First-principles data

Calculations on a F-for-C substitution neighboring a Si antisite on the C site in 4H-SiC (space group P6_3mc, No. 186) (4H polytype, charge 0, spin 1/2, on the quasi-cubic site of C and the quasi-cubic site of C, about C1 symmetry, nucleus: Si with 3 C at 1.86 to 1.88 Å, with the most spin) with DD-PBE0 on HSE06 geometries (remark: the isotropic part lacks core polarization) yield an isotropic hyperfine constant a(²⁹Si) of -390 MHz and a ²⁹Si anisotropic HFCC A_aniso (A∥ = A_iso + 2A_aniso) of -53.8 MHz.